Calculated properties

| formula | symmetry | method | result |
|---|---|---|---|
| Zr3AlTe | #63 | PET-OMAD-S (machine-learned potential) | average volume per atom 24 Å³ per atom |
| ordered LaAs0.8Sb0.2 | #139 | WC | density of electronic states g(E) within roughly 0.2 eV on either side of the Fermi level 0.095 states/eV per atom |